Simulation summary

1. tetragonal calcium copper oxide CaCu2O4 [I-42d, tetragonal]: r²SCAN mass per unit volume 4.31 g/cm3, E_coh per atom 4.40 eV per atom